{"formula": "Sn2SSe3", "sg": "Pc", "case": "isolated sheet, 1L nanosheet", "xc": "r2SCAN meta-GGA", "remark": "doubtful", "ionization energy [eV]": 6.4}
{"formula": "Cs2O", "sg": "R-3m", "case": "(11-20) surface plane, thickness t = 8.5 Å", "xc": "PBE0@PBE", "ionization energy [eV]": 3.5}
{"formula": "SnGe2", "sg": "C2/m", "case": "(001) surface, 5.4 Å film, hydrogen-capped", "xc": "DFT-LDA", "ionization energy [eV]": 4.7}
{"formula": "WMoTeSe3", "case": "sheet", "xc": "PW91", "remark": "doubtful", "ionization energy [eV]": 4.8}
{"formula": "AlGa2N3", "sg": "Imm2", "case": "(100) surface, 6.3 Å film", "xc": "DFT (PBEsol)", "ionization energy [eV]": 5.8}
{"formula": "diamond cubic Si", "case": "(111) surface plane, H-terminated 12.6 Å slab", "xc": "r2SCAN meta-GGA", "ionization energy [eV]": 4.9}
{"formula": "CuInSSe", "sg": "Cc", "case": "(010) surface plane, thickness t = 8.1 Å", "xc": "DFT (PBE)", "ionization energy [eV]": 5.1}
{"formula": "HfZrO4", "sg": "I-4m2", "case": "(100) surface plane, thickness t = 6.0 Å", "xc": "vdW-DF-C09", "ionization energy [eV]": 6.4}
{"formula": "Ge3C", "sg": "P-6m2", "case": "(11-20) surface plane, thickness t = 9.1 Å", "xc": "DFT (PBE)", "ionization energy [eV]": 4.3}
{"formula": "GeSe2", "sg": "Fdd2", "case": "(010) surface, 9.7 Å film", "xc": "PBE0@PBE", "ionization energy [eV]": 6.8}
{"formula": "BN", "sg": "P-6m2", "case": "isolated sheet, N = 4 layers", "xc": "DFT-LDA", "remark": "doubtful", "ionization energy [eV]": 6.1}
{"formula": "WMoTe4", "sg": "Pmma", "case": "isolated sheet, N = 3 layers", "xc": "DFT-LDA", "ionization energy [eV]": 5.0}